We ran r²SCAN on Nb6VGa (Pm-3) and found that its mean spins with what they induce (V) is 1.16 μB. We ran r²SCAN on the lanthanum scandium hafnium phosphide La2ScHfP4 (P2/m) and found that its electrons per atom (filled shells, P 3p) is 3.9 and its band centre from the Fermi level (filled shells, P 3p) is -2.87 eV.